First-principles data

formula & space group & system & theory & result & expt. \\
\hline
dichromium boride & I4/mcm & - & DFT (r2SCAN) & cell length a 5.109 Å; cell length c 4.245 Å & a = 5.18, c = 4.31 Å (Fe2B type) \\
Cu2 Sn1 Te3 & Cm & Si substitutional on Sn, 1 in every 5 substituted & DFT (r2SCAN) & cell length a 7.437 Å; lattice constant b 12.89 Å; cell length c 4.338 Å; mean dopant–neighbour distance over the 4 closest atoms 2.590 Å; lattice volume change on a per-atom basis -1.930 % & - \\
Ga2 In1 N5 Sc2 & R-3m & - & DFT (r2SCAN) & cell length a 3.143 Å; cell length c 38.16 Å & - \\
Mg2Pb3S3Se2 & C2/m & - & DFT (r2SCAN) & cell length a 7.018 Å; lattice constant b 4.050 Å; cell length c 17.10 Å & - \\